Formula; Space group; System; Theory; Remark; Result
germanium (Ge); P6_3/mmc; slip by 1/3[-1-123] on the (11-22) plane, interplanar spacing 1.28 Å at the slip plane; HSE06 on r²SCAN geometries; "not checked against measurements; the cell has little or no gap"; γ_us (normal relaxation only) 2029 mJ/m²
cyclo[SiSiSi]* on Ru(0001); -; -; r²SCAN+rVV10//rev-vdW-DF2; "the same calculation in rev-vdW-DF2 missed its lab check; an adsorbate's atoms are at most weakly bonded to each other"; E_f (vs. SiH4(g), H2(g)) -3.84 eV
interstitial O at the asymmetric 61.9° grain boundary (1 -5 5)/(-7 -1 1) (Σ17) in bcc Mo; -; site ranked 51 of 60 from the most stable by a learned potential, 0.71 solute atoms per nm²; DFT (r2SCAN); -; "nearest-neighbour O–Mo spacing (minimum) 2.00 Å; net Bader charge of the O solute atom -1.25 e; Voronoi atomic volume at the oxygen solute 12.0 Å^3"
magnesium-doped ZnO, rocksalt phase, doping level 8.33% of cation sites; -; stress-free, Zn44Mg4O48 SQS supercell, one configuration; DFT-LDA; not checked against measurements; a-axis length 4.208 Å
substitutional Co on Cu sites at the (112)[1-10] symmetric tilt grain boundary of θ-phase CuAl2; -; areal solute density 1/0.83 nm⁻²; DFT (PBEsol); not checked against measurements; min E_seg vs. substitutional solute in bulk CuAl2 (E_seg < 0: segregation favored) -0.52 eV
the gas-phase abstraction Ru(EtCp)2 + OH → Ru(cyclo[C(CHCH3)CHCHCHCH])(EtCp) + H2O; -; -; ωB97M-V//ωB97X-D3(BJ); this method missed its lab check on transition metals' reaction enthalpies; "enthalpy of reaction at 298 K -110.8 kJ/mol; free enthalpy of reaction Δ_rG at 100 °C and 1 bar -119.6 kJ/mol; free enthalpy of reaction Δ_rG at 200 °C and 1 bar -121.9 kJ/mol; free enthalpy of reaction Δ_rG at 300 °C and 1 bar -124.3 kJ/mol; free enthalpy of reaction Δ_rG at 400 °C and 1 bar -126.7 kJ/mol"
zinc-blende gallium monoarsenide; F-43m; beryllium at the gallium position, charge state -1, free-carrier scattering neglected, defect concentration 1 × 10²⁰ cm⁻³, T = 300 K, RTA; HSE06 (partly with r²SCAN force constants) + T-matrix and Boltzmann transport; "the same calculation in r2SCAN missed its lab check on dopants that give free carriers; the defect's scattering is probably a little low"; "frequency below which phonons contribute 50% of κ_L 1.6 THz; phonon mean free path at 50% cumulative thermal conductivity 290 nm"
rutile tin(IV) oxide; -; tungsten interstitial defect, atoms exchanged with reservoirs of the pure elements; r²SCAN with HSE06 band edges; "a lower state may be missing; an unsure finite-size correction; not checked against measurements"; "formation energy with the Fermi level at midgap -0.15 eV; stable charge state q at midgap E_F 4 e"
gas-phase dissociative ionization e⁻ + Ti(OMe)2 → Ti(OMe)⁺ + OCH3 + 2 e⁻; -; -; ωB97M-V//ωB97X-D3(BJ); "not checked against measurements; unsure, as CCSD(T) disagrees"; minimum energy thermochemically required for the reaction at 0 K 10.92 eV
amorphous SiO2 with 4.1 OH per nm²; -; reaction O-H* + Al(iBu)3 → O-Al(iBu)2* + isobutane (Al(iBu)3 = triisobutylaluminium), 1.45 nm² cell, gas at 10 Pa; transition-state theory on ωB97M-V//r²SCAN+rVV10; "r2SCAN+rVV10 missed its lab check on sticking probabilities; one patch of a glass that a learned potential made; the adsorbed and transition states count from slightly different forms of the surface; the reference surface relaxed to a lower form; the slab has a lower form"; "log10 of the net rate per site in s⁻¹ at 150 °C, ignoring competing reactions 4.3; log10 of the net rate per site in s⁻¹ at 250 °C, ignoring competing reactions 4.2; log10 of the net rate per site in s⁻¹ at 350 °C, ignoring competing reactions 3.9; log10 of the net rate per site in s⁻¹ at 450 °C, ignoring competing reactions 3.1"
gas-phase reaction Co(CO)2(NO)(CNMe) → Co(CO)(NO)(CNMe) + CO; -; CNMe: methyl isocyanide; a collision-limit estimate on ωB97M-V//PBE0-D3(BJ); "not checked against measurements; the functionals disagree widely; spin-contaminated"; "log10 of the upper limit to the high-pressure-limit rate constant (s⁻¹) at 200 °C 6.2; log10 of the upper limit to the high-pressure-limit rate constant (s⁻¹) at 300 °C 8.3; log10 of the upper limit to the high-pressure-limit rate constant (s⁻¹) at 400 °C 9.8"
CH2CC* → CHCC* + H* on Al/Ni-terminated NiAl(110); -; -; RPBE//rev-vdW-DF2; not checked against measurements; ΔE_r (each adsorbed species calculated separately) 0.54 eV
tantalum(III) nitride (TaN); P-6m2; WC-type phase, hydrostatically compressed to 8 GPa, then stretched along [0001], other stresses kept at their preload values, stress and strain measured from the preloaded state; DFT (r2SCAN); -; "separation of the tantalum–nitrogen neighbours most extended by the load at 0% applied tensile strain 2.210 Å; separation of the tantalum–nitrogen neighbours most extended by the load at 1% applied tensile strain 2.217 Å; separation of the tantalum–nitrogen neighbours most extended by the load at 2.5% applied tensile strain 2.228 Å; separation of the tantalum–nitrogen neighbours most extended by the load at 5% applied tensile strain 2.247 Å; separation of the tantalum–nitrogen neighbours most extended by the load at 7.5% applied tensile strain 2.267 Å; separation of the tantalum–nitrogen neighbours most extended by the load at 10% applied tensile strain 2.288 Å"
amorphous Al2O3 with 7.2 OH per 100 Å² of surface; -; full inhibitor layer of tris(dimethylamino)(methyl)silane (bound by SiMe(NMe2)3 + H* → SiC5H15N2* + C2H7N), A = 1.11 nm², θ = 1.8 molecules nm⁻²; ωB97M-V//r²SCAN+rVV10; "r2SCAN+rVV10 missed its lab check on layers' densities and losses; one patch of a glass that a learned potential made; the full layer is bonded otherwise than a lone molecule; the slab has a lower form"; "mean reaction energy per molecule -1.48 eV; reaction energy of putting back the most weakly held molecule -1.46 eV"
Sc3RuC4; C2/m; r2SCAN structure, axes b < c < a; r²SCAN+SOC + Boltzmann transport with a constant mean free path; not checked against measurements; "orbital contribution to the transverse MR ratio (3-axis avg., B·λ = 100 T·nm) 1.6 %; orbital contribution to the transverse MR ratio (3-axis avg., B·λ = 1000 T·nm) 52 %; three-axis-averaged longitudinal orbital magnetoresistance at Bλ = 100 T·nm 0.67 %; three-axis-averaged longitudinal orbital magnetoresistance at Bλ = 1000 T·nm 14 %"
H2O2-mediated cleavage of the Ta–N bond in aqueous solution (O–O bond preserved, oxidised tantalum nitride surface modelled as a TaO(OH)2-NHTaO(OH)2 cluster); -; with 3 extra explicit water molecules and 1 M etchant, route where the new group first attaches to the metal; PBE0-D3(BJ)/SMD//B3LYP-D4; "this method missed its lab check; includes the metal's uptake of water; the metal may hold too few waters; forms with a further bridge, which can be much lower, were left out"; "Gibbs energy change ΔG for forming the prereaction complex from the separated reactants at 25 °C -67.1 kJ/mol; Gibbs energy of activation Δ‡G for TS1 measured from the isolated reactants (formation of the Ta-O bond, 25 °C) -63.0 kJ/mol; Gibbs energy change at 25 °C from the separated reactants to the first intermediate (bond uncleaved, metal bearing a new group other than water) -70.1 kJ/mol; ΔG(TS2, 2 H transfers) vs. separated reactants at 25 °C -69.5 kJ/mol; second-intermediate free energy referenced to the free reactants (bond not yet broken, entering group other than water bonded to the metal, 25 °C) -77.4 kJ/mol; product-complex free energy at 25 °C, referenced to the free reactants -117.5 kJ/mol"
m-Hf0.5Zr0.5O2 (011) slab in vacuum (P21/c, 12 cation layers); -; alternating Hf and Zr planes, bare surfaces; r²SCAN+rVV10; "the same calculation in HSE06 missed its lab check; the k-mesh can miss a band edge"; depth of the bulk valence band maximum below the average of the two surface vacuum levels 6.31 eV
a 5-atom Fe cluster on bare monoclinic HfO2(-111); -; unreacted with the surface; r²SCAN+rVV10; "this method missed its lab check; the flat form isn't level"; energy of the heaped or upright form less the flat-lying form -0.28 eV
a-InZnO (In:Zn = 1:1); -; "O atom (bonded to 1 In and 2 Zn; 3.94 Å from the defect) at interstitial H (charge -1; as H on metal; nearest metals Zn at 1.7 Å, In at 1.9 Å, Zn at 2.5 Å, Zn at 3.2 Å and In at 3.3 Å)"; DFT (r2SCAN); "such values missed their lab check; a learned potential made the glass; usually not the lowest form at this charge"; "¹⁷O QCC (C_Q) 3.55 MHz; electric field gradient asymmetry parameter 0.76"
the reaction C2H5* → CH3CH* + H* on Al/Ir-terminated IrAl(110); -; -; optB88-vdW//rev-vdW-DF2; not checked against measurements; ΔE_r (each adsorbed species calculated separately) 0.00 eV
reaction Ir(acac)(CO)2(g) + 5/2 H2(g) → Ir(s) + 4 CO(g) + 3 CH4(g); -; acac: acetylacetonate; ωB97M-V with measured sublimation enthalpies; this method missed its lab check; ΔH_298K for the reaction -0.17 eV
Bi3Se4; R-3m; r2SCAN-relaxed structure; HSE06 + Boltzmann transport with a constant mean free path; "not checked against measurements; without dispersion, so weakly bound layers or chains may lie too far apart"; "orbital contribution to the transverse MR ratio (3-axis avg., B·λ = 100 T·nm) 2.1 %; orbital contribution to the transverse MR ratio (3-axis avg., B·λ = 1000 T·nm) 51 %; three-axis-averaged longitudinal orbital magnetoresistance at Bλ = 100 T·nm 1.5 %; three-axis-averaged longitudinal orbital magnetoresistance at Bλ = 1000 T·nm 31 %"
molecular O2 at an interstitial site in a-In2O3; -; at the edge of a void, where it stays an S = 1 O2 molecule at net charge 0, one O with no metal neighbor and the other attached to In at 2.54 Å; HISS; "a learned potential made the glass; not checked against measurements, and a related check on crystals missed; one site in one model"; "E_c − ε(0/2-) 0.64 eV; E_c − ε(0/1-) 0.94 eV; E_c − ε(1-/2-) 0.33 eV"
reduced-density amorphous InGaZnO4 (ρ = 4.75 g cm⁻³); -; "Zn atom (bonded to 5 O; 2.75 Å from the defect) at interstitial H (charge +1; as a hydroxyl; nearest metals In at 2.6 Å, In at 2.6 Å, Zn at 2.8 Å, In at 2.8 Å and Zn at 3.0 Å)"; HSE06 on r²SCAN geometries; "such values missed their lab check; a learned potential made the glass"; ⁶⁷Zn NQCC (C_Q) -15.3 MHz